BaRuPb2O6 (space group R-3) was studied in PBEsol, where its cell volume per atom equals 16 Å³/atom.

WIr (space group P4/nmm) was studied in PBEsol, where its ab-plane electron-phonon resistivity at 300 K equals 33.24 μΩ·cm, its phonon-limited electrical resistivity ρc at 300 K equals 37.90 μΩ·cm, its λe-ph equals 0.681 and its mean free path le of conduction electrons at 300 K equals 3.367 nm.

Pb2ZnSnSe4 (space group R-3m) was studied in PET-OMat-S (machine-learned potential), where its lowest zone-centre optic mode frequency (negative when imaginary) equals -33.44 1/cm.

La3CoAl3Si2 (space group P-62m) was studied in PET-OMat-S (machine-learned potential), where its polycrystalline shear modulus in the Voigt-Reuss-Hill approximation equals 46.90 GPa, its modulus of elasticity (Hill average) equals 116.5 GPa, its second-order elastic constant C11 equals 110.5 GPa, its second-order elastic constant C12 equals 38.68 GPa, its second-order elastic constant C13 equals 62.20 GPa and its second-order elastic constant C33 equals 150.4 GPa.

Within r²SCAN, ZnMn3Te4 (space group R3m) (remark: not the ground state) is found to have a lowest zone-centre optic mode frequency (negative when imaginary) of 27.49 1/cm.

YScAu2Ge2 (space group P3m1) (+1.6% biaxial strain in the (0001) plane) was studied in PBEsol (remark: without LO-TO splitting), where its ω_max(Γ) equals 232 1/cm.

Y2Fe4Si3Ge (space group Amm2) (+2.4% biaxial strain in the (001) plane, other dimensions held) was studied in HSE06, where its calculated band gap equals 0.0 eV.

LiZrRhSn (space group F-43m) was studied in SevenNet-l3i5 (machine-learned potential) (remark: without LO-TO splitting), where its ω_max(Γ) equals 342 1/cm.

Within r2SCAN+D3(BJ)-ATM, Cs2PoI6 (space group I4/m) (+1.5% biaxial strain in the (001) plane) is found to have a calculated band gap of 1.8 eV.

ordered GaP0.8Sb0.2 (space group R3m) (at 6 GPa) was studied in HISS+SOC, where its cell volume per atom equals 20 Å³/atom.

Within r²SCAN, HgMgZnS3 (space group Cm) is found to have an E_f of -0.9 eV atom⁻¹.

K4Ba4AsP3 (space group P-43m) was studied in PBEsol (remark: doubtful), where its static dielectric constant equals 11.